An O atom (bonded to 2 In and 1 Ga; 2.98 Å from the defect) at an O vacancy holding one H (charge +1; as H on metal; the missing O was bonded to 2 Ga and 1 Zn; nearest metals Ga at 1.8 Å, Ga at 2.1 Å, Zn at 2.7 Å, In at 3.6 Å and In at 3.9 Å) in a-InGaZnO4 (low density, 5.24 g/cc) was studied in HSE06 on r2SCAN geometries (remark: such values missed their lab check; a learned potential made the glass), where its C_Q(¹⁷O) equals 4.65 MHz.